DFT results

[MACE-MPA-0 (machine-learned potential)] CaO6Ru2Sr [I-42m, No. 121], +3% biaxial strain parallel to (100): atomic volume = 12 Å³/atom
[PBE+D3(BJ)] WMo3S8 [Pmm2], +1.2% biaxial strain in the (010) plane: atomic volume = 18 Å³/atom